{"formula": "β-silicon nitride", "case": "C substituting for Si (C_Si), charge -1, spin 1/2, about C1 symmetry, nucleus: N with 1 C at 1.44 Å and 2 Si at 1.75 to 1.76 Å, 1.44 Å from the atom with the most spin", "xc": "PBEsol on HSE06 geometries", "remark": "this charge is never the stable one", "¹⁴N Fermi contact hyperfine constant [MHz]": -3.61, "¹⁴N anisotropic hyperfine constant b (A∥ = a + 2b) [MHz]": 2.85, "CQ(¹⁴N) [MHz]": -3.15, "net spin within the atom's Voronoi cell [electrons]": 0.064}